{"compound": "ε-iron monosilicide", "method": "PBE", "min. optical phonon freq. at Γ (imag. as negative) [1/cm]": 210.0}
{"compound": "Zn3S2Se", "space_group": "I-4m2", "method": "PBEsol", "min. optical phonon freq. at Γ (imag. as negative) [1/cm]": 71.46}
{"compound": "wurtzite gallium arsenide", "system": "-1.5% biaxial strain parallel to (0001)", "method": "GFN1-xTB (tight binding)", "min. optical phonon freq. at Γ (imag. as negative) [1/cm]": 45.73}
{"compound": "WMoSe4", "system": "sheet, +2% biaxial strain in its plane", "method": "r2SCAN", "min. optical phonon freq. at Γ (imag. as negative) [1/cm]": 99.51}
{"compound": "rutile HfO2", "space_group": "P42/mnm", "system": "-3% uniaxial strain along [100], other dimensions held", "method": "PBEsol", "min. optical phonon freq. at Γ (imag. as negative) [1/cm]": 91.11, "⟨ε∞⟩": 4.742, "long-wavelength index of refraction (isotropic average)": 2.178, "measured": "unstrained HfO2 (phase not stated): electronic permittivity 4 (from refractive index squared), refractive index 1.95 (infrared)"}
{"compound": "Mn2MgB2", "space_group": "Cmmm", "method": "SevenNet-l3i5 (machine-learned potential)", "min. optical phonon freq. at Γ (imag. as negative) [1/cm]": 194.3}
{"compound": "In3As2Sb", "space_group": "P3m1", "method": "SevenNet-l3i5 (machine-learned potential)", "min. optical phonon freq. at Γ (imag. as negative) [1/cm]": 31.93}
{"compound": "potassium tetrafluoroiodate (KIF4)", "space_group": "I4/mcm", "method": "PBEsol", "min. optical phonon freq. at Γ (imag. as negative) [1/cm]": 55.82, "⟨ε∞⟩": 2.366, "long-wavelength index of refraction (isotropic average)": 1.538, "linear birefringence (e-ray index minus o-ray index)": 0.055}
{"compound": "tantalum ditelluride (TaTe2)", "space_group": "R-3m", "method": "PBE+D3(BJ)", "min. optical phonon freq. at Γ (imag. as negative) [1/cm]": 110.5}
{"compound": "rock-salt titanium nitride", "system": "uniaxially strained by +1% along [001], zero transverse strain", "method": "GFN1-xTB (tight binding)", "min. optical phonon freq. at Γ (imag. as negative) [1/cm]": 258.1}
{"compound": "tiemannite (mercury selenide)", "system": "+1.5% biaxial strain parallel to (001)", "method": "PET-OMAD-S (machine-learned potential)", "min. optical phonon freq. at Γ (imag. as negative) [1/cm]": 119.0}
{"compound": "NaSi2N3", "space_group": "Cmc21", "system": "-0.8% uniaxial strain along [010]", "method": "PBEsol", "min. optical phonon freq. at Γ (imag. as negative) [1/cm]": 198.9, "⟨ε∞⟩": 4.201, "long-wavelength index of refraction (isotropic average)": 2.050}